Simulation summary

| formula | case | theory | remark | result |
|---|---|---|---|---|
| a-In–Ga–Zn–O with cation ratio In:Ga:Zn = 3:2:1 | In atom (bonded to 5 O and 1 H; to 5 O without the defect; 1.88 Å from the defect) at an O vacancy with one H 2.3 Å away (charge -1; as H on metal; the missing O was bonded to 2 In and 2 Ga; the metals nearest to the vacant site are In at 1.8 Å, Ga at 2.2 Å, In at 2.4 Å, Ga at 2.4 Å and In at 2.8 Å) | r²SCAN | such values missed their lab check, which had only other elements; a learned potential made the glass; metals trap two of the electrons, and in HSE06 such forms are almost never as stable as charge +1 | ¹¹⁵In NMR quadrupolar coupling parameter C_Q 196 MHz; quadrupole asymmetry parameter η 0.49 |
| amorphous In-Ga oxide (In:Ga = 3:1) | In atom (bonded to 6 O; 2.70 Å from the defect) at interstitial H (charge +1; as a hydroxyl; nearest metals Ga at 2.5 Å, In at 2.5 Å, Ga at 2.7 Å, In at 2.7 Å and Ga at 3.0 Å) | HSE06 on r2SCAN geometries | such values missed their lab check, which had only other elements; a learned potential made the glass; includes a lasting rearrangement of the glass | ¹¹⁵In NMR quadrupolar coupling parameter C_Q -215 MHz |
| non-crystalline In-Zn oxide of metal composition In:Zn = 5:1 | In atom (bonded to 5 O; 3.69 Å from the defect) at an O vacancy holding two H (charge 0; as two H on metals; the missing O was bonded to 3 In; nearest metals In at 2.0 Å, In at 2.3 Å, In at 2.5 Å, Zn at 2.9 Å and In at 3.4 Å) | LAK on r2SCAN geometries | such values missed their lab check, which had only other elements; a learned potential made the glass | ¹¹⁵In NMR quadrupolar coupling parameter C_Q 118 MHz |
| amorphous In-Ga-Zn oxide (In:Ga:Zn = 2:3:1) | In atom (bonded to 4 O at 2.01 to 2.12 Å), defect-free, quenched sample 6 | HSE06 on r2SCAN geometries | such values missed their lab check, which had only other elements; a learned potential made the glass | ¹¹⁵In NMR quadrupolar coupling parameter C_Q 217 MHz |
| a-In–Ga–Zn–O with cation ratio In:Ga:Zn = 3:1:1 | In atom (bonded to 5 O at 2.05 to 2.41 Å), undefected host, quenched structure no. 8 | HSE06 on r2SCAN geometries | such values missed their lab check, which had only other elements; a learned potential made the glass | ¹¹⁵In NMR quadrupolar coupling parameter C_Q 133 MHz |
| non-crystalline In-Ga oxide of metal composition In:Ga = 2:1 | In atom (bonded to 5 O; to 6 O without the defect; 3.65 Å from the defect) at an O vacancy holding one H (charge +1; as H on metal; the missing O was bonded to 2 In and 2 Ga; nearest metals Ga at 1.8 Å, Ga at 2.6 Å, In at 2.7 Å, Ga at 3.5 Å and Ga at 3.5 Å) | r²SCAN | such values missed their lab check, which had only other elements; a learned potential made the glass; includes a lasting rearrangement of the glass | ¹¹⁵In NMR quadrupolar coupling parameter C_Q -276 MHz; quadrupole asymmetry parameter η 0.19 |
| amorphous In-Ga oxide (In:Ga = 1:2) | In atom (bonded to 5 O at 2.02 to 2.22 Å), defect-free, quenched sample 3 | r²SCAN | such values missed their lab check, which had only other elements; a learned potential made the glass | ¹¹⁵In NMR quadrupolar coupling parameter C_Q 339 MHz; quadrupole asymmetry parameter η 0.77 |
| a-In–Ga–Zn–O with cation ratio In:Ga:Zn = 2:1:3 | In atom (neighbours O at 2.10, 2.11, 2.15, 2.29 and 2.42 Å; H at 1.90 Å; nearest metal In at 3.15 Å; 1.9 Å from the defect) at an O vacancy holding two H (charge 0; as two H on metals; the missing O was bonded to 2 In and 2 Zn; nearest metals In at 2.2 Å, In at 2.2 Å, Zn at 2.4 Å, Zn at 3.1 Å and Zn at 3.1 Å) | HSE06 on r2SCAN geometries | such values missed their lab check, which had only other elements; a learned potential made the glass; the sign means little, as η is near 1 | ¹¹⁵In NMR quadrupolar coupling parameter C_Q 141 MHz; quadrupole asymmetry parameter η 0.99 |
| amorphous In-Zn oxide (In:Zn = 1:2) | In atom (bonded to 6 O; 2.83 Å from the defect) at interstitial H (charge -1; as a hydroxyl; nearest metals Zn at 2.3 Å, Zn at 2.5 Å, In at 2.6 Å, In at 2.6 Å and In at 2.8 Å) | LAK on r2SCAN geometries | such values missed their lab check, which had only other elements; a learned potential made the glass; it may ionize in a larger cell; metals trap two of the electrons, and in HSE06 such forms are almost never as stable as charge +1; includes a lasting rearrangement of the glass | ¹¹⁵In NMR quadrupolar coupling parameter C_Q -190 MHz |
| non-crystalline In-Zn oxide of metal composition In:Zn = 2:1 | In atom (bonded to 6 O at 2.07 to 2.29 Å), undefected host, quenched structure no. 8 | HSE06 on r2SCAN geometries | such values missed their lab check, which had only other elements; a learned potential made the glass | ¹¹⁵In NMR quadrupolar coupling parameter C_Q 152 MHz |
| amorphous In-Ga oxide (In:Ga = 1:5) | In atom (with a share of the trapped electrons; neighbours O at 2.19, 2.22, 2.32 and 2.33 Å; nearest metal Ga at 2.78 Å; 2.63 Å from the defect) at interstitial H (charge -1; as a hydroxyl; nearest metals Ga at 2.4 Å, In at 2.6 Å, Ga at 2.7 Å, Ga at 2.9 Å and Ga at 2.9 Å) | r²SCAN | such values missed their lab check, which had only other elements; a learned potential made the glass; metals trap two of the electrons, and in HSE06 such forms are almost never as stable as charge +1 | ¹¹⁵In NMR quadrupolar coupling parameter C_Q -343 MHz; quadrupole asymmetry parameter η 0.69 |
| amorphous InGaZnO4 (cooled at 270 K/ps) | In atom (bonded to 6 O; 3.20 Å from the defect) at an O vacancy with one H 4.0 Å away (charge +1; as H on metal; the missing O was bonded to 1 In and 2 Zn; the metals nearest to the vacant site are Zn at 1.8 Å, In at 2.2 Å, Zn at 2.3 Å, In at 2.8 Å and Ga at 3.1 Å) | LAK on r2SCAN geometries | such values missed their lab check, which had only other elements; a learned potential made the glass; includes a lasting rearrangement of the glass | ¹¹⁵In NMR quadrupolar coupling parameter C_Q -109 MHz |
| a-In–Ga–Zn–O with cation ratio In:Ga:Zn = 5:1:3 | In atom (bonded to 6 O; 3.86 Å from the defect) at an O vacancy with one H 2.5 Å away (charge -1; as H on metal; the missing O was bonded to 2 In, 1 Ga and 1 Zn; the metals nearest to the vacant site are In at 1.8 Å, In at 1.9 Å, In at 2.7 Å, In at 3.3 Å and Ga at 3.6 Å) | r²SCAN | such values missed their lab check, which had only other elements; a learned potential made the glass; it may ionize in a larger cell; metals trap two of the electrons, and in HSE06 such forms are almost never as stable as charge +1 | ¹¹⁵In NMR quadrupolar coupling parameter C_Q 222 MHz; quadrupole asymmetry parameter η 0.51 |